DFT results

At the ωB97M-V//r2SCAN+rVV10 level, Ta(NMe2)5 adsorbed on dried amorphous SiO2, with strained, exposed Si and 1.4 free OH per nm² (coverage 0.69 per nm², reacted: split into TaC8H24N4 (on O) and C2H6N (on Si), 1 Ta-N bond opened) (remark: the same calculation in r2SCAN+rVV10 missed its lab check; one small patch, and a learned potential made the glass; the surface is metastable, as it has a lower form; other products may be lower) shows an E_ads for reactive adsorption from the gas phase (negative if exothermic) of -4.04 eV. At the rev-vdW-DF2//r2SCAN+rVV10 level, COS on Si(100)(2×1) with a single OH and a single H on each dimer, the OH groups aligned on one side of the row (coverage 0.85 per nm², reacted: its O on 1 Si, its C on 1 Si, inserted into a surface bond, and in the surface 1 Si-Si bond opened) (remark: not checked against measurements; other products may be lower) shows an E_ads for reactive adsorption from the gas phase (negative if exothermic) of -0.51 eV.